DFT results

crystal & space group & system & functional & remark & result \\
\hline
Mg$_{2}$MoSe$_{5}$ & Cmcm & under an applied pressure of 15 GPa & BEEF-vdW & doubtful & refractive index at 589 nm 2.576 \\
Y3AlTe6 & R-3 & at 2 GPa & MACE-MPA-0 (machine-learned potential) & - & volume 31.5 Å³ per atom \\
CrIr$_{2}$Ni$_{9}$ & P4/mmm & - & OFR2 & - & density of states within about 0.4 eV of the Fermi level 1.641 states/eV per atom; spin polarisation near the Fermi level 13.46 %; largest spin moment on one atom 2.631 μB \\
Ti$_{3}$MoRu$_{3}$Co & P4mm & (100) biaxial strain, ε$_{∥}$ = +3%, ε$_{⊥}$ = 0 & GGA-PBEsol & - & net moment 0.20 μB per atom \\